Calculated properties

Task: estimate the r2SCAN+rVV10 result for a single N-for-S substitution in a freestanding 2H-WS2 monolayer strained in plane to ε_xx = ε_yy = +4% (remark: not checked against measurements).
Answer: formation energy when neutral (from N2 gas and α-S) 1.91 eV

Task: estimate the hybrid DFT (HSE06) result for Ni substituting for S in free-standing monolayer 2H-MoS2 (remark: a hybrid suits the metal reservoir poorly; a lower bound, as the guest's own compounds aren't counted; not checked against measurements).
Answer: formation energy when neutral (Mo-rich, with Ni from fcc Ni) 1.74 eV and formation energy when neutral (S-rich, with Ni from fcc Ni) 3.20 eV

Task: estimate the r2SCAN+rVV10 result for Si on Ga's site in free-standing monolayer GaS (remark: not checked against measurements).
Answer: formation energy when neutral (from diamond-structure Si and solid Ga) 2.03 eV

Q: What does r2SCAN+rVV10 give for Mg_Sn defect in a free-standing 1T-SnSe2 monolayer (remark: not checked against measurements)?
A: The formation energy when neutral (from hcp Mg and α-Sn) is -0.26 eV.

Q: What does r2SCAN+rVV10 give for As_N defect in a freestanding h-BN monolayer (remark: depends on the cell's size; a lower bound, as the guest's own compounds aren't counted; not checked against measurements)?
A: The formation energy when neutral (B-rich, with As from solid As) is 2.26 eV and the formation energy when neutral (N-rich, with As from solid As) is 4.95 eV.

Task: estimate the rev-vdW-DF2 result for F_Se defect in a free-standing 1T-PtSe2 monolayer (remark: not checked against measurements).
Answer: formation energy when neutral (from F2 gas and solid Se) -0.74 eV

Task: estimate the rev-vdW-DF2 result for Ta on W's site beside O on Se's site in free-standing monolayer 2H-WSe2 (remark: a lower bound, as the guest's own compounds aren't counted; not checked against measurements).
Answer: formation energy when neutral (W-rich, with Ta from bcc Ta and O from O2 gas) -3.41 eV and formation energy when neutral (Se-rich, with Ta from bcc Ta and O from O2 gas) -4.15 eV

Q: What does r2SCAN+rVV10 give for Te on Se's site in free-standing monolayer 1T-ZrSe2 (remark: a lower bound, as the guest's own compounds aren't counted; not checked against measurements)?
A: The formation energy when neutral (Zr-rich, with Te from solid Te) is -1.41 eV and the formation energy when neutral (Se-rich, with Te from solid Te) is 0.83 eV.